When CoSbTe (marcasite type, Pnnm) is measured, the density is 8.11 g/cm³ (298 K, X-ray density). We ran r²SCAN+rVV10 on CoSbTe in P2/m and found that its ρ is 8.25 g/cm^3, its energy relative to competing phases is 41 meV/atom, its cohesive energy (E_coh) is 3.59 eV per atom and its density of states at the Fermi level is 0.22 per eV per atom.
We ran r2SCAN on Nb2CuAl3 in R-3m and found that its volume per atom is 15.1 A^3/atom.
We ran Boltzmann equation in r²SCAN+U on Fe2TiO5 in Cmcm and found that its proportion of κ_lat due to intermode phonon tunnelling at room temperature (Boltzmann transport, r²SCAN+U) is 7.62 % and its mean relative phonon linewidth at room temperature (r2SCAN+U) is 3.1 %.
When CdRh2O4 in Fd-3m is calculated with r2SCAN, the ρ is 7.46 g/cm^3, the energy relative to competing phases is -52 meV/atom and the cohesive energy (E_coh) is 4.38 eV per atom.